Computed values

Li2CaSiO4 (P3121), -1.2% uniaxial strain along [0001]
functional: HSE06@PBE
theoretical smallest valence-to-conduction band gap at the same k-point: 6.923 eV

Al2C3N3Ti8 (P3m1, no. 156)
functional: LDA
D(E) averaged from about 0.4 eV below to about 0.4 eV above EF: 0.440 states/eV per atom

Cd2Se2SnTe (P3m1, no. 156), at 4.5 GPa
functional: PBEsol
D(E) averaged from about 0.2 eV below to about 0.2 eV above EF: 0.153 states/eV per atom

PdTaNbSe6 (Cm), +0.75% biaxial strain in the (001) plane
functional: r²SCAN+rVV10
D(E) averaged from about 0.2 eV below to about 0.2 eV above EF: 0.147 states/eV per atom
strain energy per atom: 0.843 meV per atom
average of the two in-plane principal stresses (tension taken as positive): 0.759 GPa